Task: estimate the HSE06 on r2SCAN geometries result for an O atom (bonded to 1 In, 1 Ga and 1 Zn at 1.84 to 2.09 Å) in InGaZnO$_4$ quenched into the amorphous state at 270 K ps⁻¹ (melt-quench model no. 1, without defects) (remark: such values missed their lab check; a learned potential made the glass).
Answer: electric quadrupole coupling constant C_Q of the O-17 nucleus -5.97 MHz